Simulation summary

Q: What does HISS give for O_i near the a-SiO₂/a-InGaZnO₄ interface (2.9 Å into the amorphous InGaZnO4 from interface 2, bonded to 2 O + 1 Zn at charge +2, bonded to 1 In + 1 Si + 2 Zn at charge -2) (remark: one site in one model; includes a wider rearrangement of the stack; not converged with the cell's size; an unsure charge correction; its depth differs with its charge; the same calculation in HSE06 missed its lab check)?
A: The transition level above valence band of amorphous InGaZnO4 (0/-2) is 2.42 eV.

Task: estimate the TASK result for O_i near the a-Al₂O₃/a-InGaZnO₄ interface (within amorphous InGaZnO₄, 1.5 Å off interface 1, attached to 1 O in charge state q = +2, to 1 Al and 1 Ga in charge state q = -2) (remark: one site in one model; one charge is only metastable; includes a wider rearrangement of the stack; the defect moves or rebonds away from this site; not converged with the cell's size; its depth differs with its charge; the same calculation in HSE06 missed its lab check).
Answer: transition level above valence band of amorphous InGaZnO4 (-1/-2) -1.16 eV

Task: estimate the TASK result for an O vacancy near the interface of amorphous HfO2 on amorphous InGaZnO4 (6.3 Å into the amorphous InGaZnO4 from interface 1) (remark: one site in one model; the glass itself may hold the carrier; a nearby site is lower; a lower state of another sort isn't counted; includes a wider rearrangement of the stack; a lower structure may be missing; the same calculation in HSE06 missed its lab check).
Answer: transition level above valence band of amorphous InGaZnO4 (+2/0) 1.58 eV